Calculated properties

Formula; Symmetry; Case; Theory; Remark; Energy of defect formation with the Fermi level at the gap centre [eV]
orthorhombic SrAgAsO4; Cmcm; Si on the As site, in equilibrium with the phases into which the crystal would decompose; r2SCAN with HSE06 band edges; further charges may be stable; 1.18
In2AlN3; Cmc21; N vacancy, site 8b at 0.15 0.18 0.6, in equilibrium with the phases into which the crystal would decompose; r2SCAN with HSE06 band edges; -; 1.05
SrCa4P8; C2/m; Ca vacancy, site 4g at 0 0.33 0, in the growth that favours it most; r2SCAN with HSE06 band edges; -; 2.16
rhombohedral thorium nitride fluoride; R-3m; O on the N site, in the growth that favours it most; r2SCAN with HSE06 band edges; further charges may be stable; -0.85
tetragonal aluminum thiophosphate; P-42c; As on the S site, in the growth that favours it most; r2SCAN+rVV10 with HSE06 band edges; -; 1.90
hexagonal ordered W0.5Mo0.5Se2; P-6m2; W-on-Mo antisite defect, in the growth that favours it most; r2SCAN+rVV10 with HSE06 band edges; -; 0.03
hexagonal gallium iodate; P6_3; Cl on the O site, site 6c at 0.05 0.22 0.89, in equilibrium with the phases into which the crystal would decompose; r2SCAN with HSE06 band edges; -; 2.29
monoclinic AgInTeSe; Cc; Sr on the Ag site, in the growth that favours it most; r2SCAN+rVV10 with HSE06 band edges; -; 1.49